formula, case, method, remark, result
missing Si atom near the interface of SiO₂ with Si(001) (model 3), "2.0 Å into the Si from interface 2, at a site bonded to 4 Si", DFT (r2SCAN), one site in one model; one charge is only metastable; a nearby site is lower; a lower state of another sort isn't counted; the same calculation in HSE06 missed its lab check, defect level (+2/+1) above E_V of silicon -0.74 eV
a Si vacancy near the interface of Si4O5N2 on Si(001), "0.6 Å into the Si from interface 2, at a site bonded to 2 O + 2 Si", HISS, one site in one model; a nearby site is lower; a lower state of another sort isn't counted; the defect moves or rebonds away from this site; includes a wider rearrangement of the stack; its rebonding leaves an atom further out short of a bond; the same calculation in HSE06 missed its lab check, defect level (0/-2) above E_V of silicon 1.32 eV
O vacancy with added 2 H near the interface of HfO2/SiO2 on Si(001) (model 2), "0.0 Å into the Si from interface 1, the upper (001) face of Si against SiO2", hybrid DFT (HSE06), one site in one model; a metastable level; this method missed its lab check, defect level (+2/+1) above E_V of silicon 0.51 eV